Calculations on orthorhombic Ag2Ca6Ga (Fmmm) with r²SCAN yield a ρλ product along the least favorable axis of 41.9 ×10⁻¹⁶ Ω m². With r²SCAN, we obtain for tetragonal Hf4Ir3Ni (I4/mmm) a Hf-5d N(EF) per eV per Hf atom of 0.65, a Ni-3d N(EF) per eV per Ni atom of 0.88 and an Ir-5d N(EF) per eV per Ir atom of 0.48. Calculations on hexagonal Co6P4Y (P-6m2) with r²SCAN yield a slope of ln(magnetic moment) vs. ln(volume) of 2.59 and an incompressibility K of 199 GPa. With r²SCAN+U, we obtain for triclinic CuO24P6Ti3V2 (P1) an energy above the convex hull of 68 meV per atom and a calculated density of 3.34 g/cm3. Calculations on monoclinic Cl4HgV2 (C2/m) with r²SCAN+U+rVV10 yield an effective electron mass in the b direction of 2.3 m₀, an electron effective mass at 5° from the a axis of 6.9 m₀ and an electron m* at 5° relative to the a–b plane normal of 13 m₀. Calculations on tetragonal Cl8CrNa6 (I4/mmm) with r²SCAN+U yield an electron effective mass m* of 5.40 m₀. With r²SCAN, we obtain for Ta3Nb4Rh (P4/mmm) a Ta 5d orbital occupancy per atom of 3.9, a Ta 5d-band center vs. EF (occupied states) of -1.76 eV, a Nb 4d orbital occupancy per atom of 4.2, a Nb 4d-band center vs. EF (occupied states) of -2.03 eV, a Rh 4d orbital occupancy per atom of 8.2 and a Rh 4d-band center vs. EF (occupied states) of -3.31 eV. With r²SCAN, we obtain for Nb4Ga2N (Pbam) an ε″ (interband, 3 eV) of 18 and an ε″ (interband, 5 eV) of 11. Calculations on rhombohedral IrRh2Y4 (R-3m) with r²SCAN (remark: metallic, and in good metals electrons carry most of the heat) yield a Pugh's ratio B/G of 2.58, a longitudinal elastic wave velocity (vl) of 4.23 km/s, a vt of 2.14 km/s, a Debye sound velocity vD of 2.40 km/s, a T_Debye of 253 K and a κph,min of 0.59 W m-1 K-1. Calculations on triclinic C5H11N13O7 (P-1) with r²SCAN+rVV10 yield an electron effective mass m* of 14.00 m₀. With r²SCAN+U shifted to the HSE06 gap, we obtain for CrPO4·H2O (C2/c) a photon energy at which the direct absorption coefficient reaches 1 μm⁻¹ of 4.83 eV, a computed absorption onset relative to the band gap of 0.80 eV, a photon energy at which the direct absorption coefficient reaches 10 μm⁻¹ of 5.85 eV, an absorption coefficient at 589 nm from direct transitions of 0.00 per μm and a limiting efficiency of a 0.5-micrometre-thick solar cell based on the direct absorption spectrum of 0.0 %. Calculations on hexagonal Sc2Sn3Y3 (P63/mcm) with r²SCAN yield a B0 of 71 GPa. With r²SCAN+rVV10, we obtain for triclinic BF6InSr (P1) a mdh* of 11 m₀, an effective density of states for holes at T = 300 K of 8.9e+20 cm^-3 and a valence-band separation Ev1 − Ev2 of 2.72 eV. With r²SCAN, we obtain for Cu3O4 (Ibam) a shear modulus μ of 47.2 GPa, a Young modulus of 120 GPa, a Poisson's ratio (μ) of 0.28, a calculated density of 5.65 g/cm3, an incompressibility K of 64.6 GPa and an A^U of 2.8. With r²SCAN, we obtain for Ca2ScPd4Ga3 (P-4m2) a Ga 4p orbital occupancy per atom of 2.5 and a Ga 4p-band center vs. EF (occupied states) of -2.69 eV. Calculations on K2TiSnO4 (Pmmn) with r²SCAN yield an energy above the convex hull of 52 meV per atom, a cohesion energy of 4.92 eV/atom, a calculated density of 3.62 g/cm3 and an E_form (SOC) of -2.293 eV/atom.